formula  space group  theory  remark  result  measured
SrNiAl2  Cmcm, no. 63  r²SCAN, for its lowest face  -  surface energy γ 0.82 J/m2; workfunction ϕ 2.24 eV  -
Ca3NdMn4O12  Pm, no. 6  r²SCAN, for its lowest face  -  surface energy γ 1.34 J/m2; workfunction ϕ 5.34 eV  -
rock-salt YSb  Fm-3m  PBEsol, for its lowest face  -  surface energy γ 0.64 J/m2; workfunction ϕ 4.14 eV  -
jadeite (NaAlSi2O6)  C2/c  r²SCAN+rVV10, for its lowest face  -  surface energy γ 1.11 J/m2; ionisation potential (IP) of the facet 7.79 eV  -
CaLa3Te4  Cmmm, no. 65  r²SCAN+rVV10, for its lowest face  -  surface energy γ 0.55 J/m2; workfunction ϕ 2.89 eV  -
CuGa2AsSe2  I-4m2  r²SCAN+rVV10, for its lowest face  -  surface energy γ 0.49 J/m2; ionisation potential (IP) of the facet 4.90 eV  -
Gd2Ni3  Cmce, no. 64  r²SCAN, for its lowest face  -  surface energy γ 1.21 J/m2; workfunction ϕ 2.92 eV  -
rock-salt TaC  Fm-3m, no. 225  r²SCAN, for its lowest face  -  surface energy γ 1.68 J/m2; workfunction ϕ 3.59 eV  work function = 3.8 eV
Sc2BiO  P4/nmm, no. 129  r²SCAN+rVV10, for its lowest face  -  surface energy γ 0.72 J/m2; workfunction ϕ 3.28 eV  -
Co2RuSn3  Pmma, no. 51  r²SCAN, for its lowest face  -  surface energy γ 1.09 J/m2; workfunction ϕ 4.63 eV  -
Er3CuGeS7  P63, no. 173  r²SCAN+rVV10, for its lowest face  4f levels left out  surface energy γ 0.85 J/m2; ionisation potential (IP) of the facet 5.88 eV  -
ZrIrSn  P-62m, no. 189  r²SCAN, for its lowest face  -  surface energy γ 1.40 J/m2; workfunction ϕ 4.33 eV  -
TbTiP  P4/nmm, no. 129  r²SCAN, for its lowest face  -  surface energy γ 0.96 J/m2; workfunction ϕ 2.73 eV  -
ilmenite-type CuVO3  R-3, no. 148  r²SCAN+U, for its lowest face  -  surface energy γ 0.50 J/m2; ionisation potential (IP) of the facet 5.26 eV  -
LaMg6Ge2  P4/mmm  r²SCAN, for its lowest face  -  surface energy γ 0.78 J/m2; workfunction ϕ 3.90 eV  -
TmZr2Pd9  P4/mmm, no. 123  r²SCAN, for its lowest face  -  surface energy γ 1.79 J/m2; workfunction ϕ 4.22 eV  -